With ωB97X-D3(BJ), we obtain for the gas-phase protolysis TaH3F2 + H2 → TaH4F + HF a r(Ta–H) for the bond formed in the first product of 1.76 angstrom, a MBO of the newly formed Ta–H bond in product 1 of 0.97, a partial atomic charge (Hirshfeld) on Ta in product 1 of 0.68 e, a length of the newly formed H–F bond in the second product of 0.93 angstrom and a BO_Mayer(H–F) of the new bond in product 2 of 0.97.